First-principles data

CaPt$_2$GaSn [P4/nmm, no. 129] was studied in SCAN, where its heat of formation equals -0.94 eV/atom.

TiAg$_8$ [I4/mmm, no. 139] was studied in HSE06 (remark: doubtful: the cell isn't fully relaxed), where its computed E$_g$ equals 0.00 eV.

Within MS2, B1 germanium carbide is found to have an electronic density of states near the Fermi level (within about 0.2 eV) of 0.405 states/eV per atom and an average electron speed at the Fermi level of 7.150 10⁵ m/s.

CrAu$_2$ [I4/mmm, no. 139] (uniaxial [001] strain of +1.2%) was studied in LDA, where its electronic density of states near the Fermi level (within about 0.4 eV) equals 0.740 states/eV per atom, its largest local spin magnetic moment μ$_{spin}$ equals 3.258 μB, its orbital magnetic moment of the most magnetic element equals -0.045 μB, its energy relative to the unstrained structure equals 0.983 meV/atom and its applied uniaxial stress (σ > 0 for tension) equals 1.815 GPa.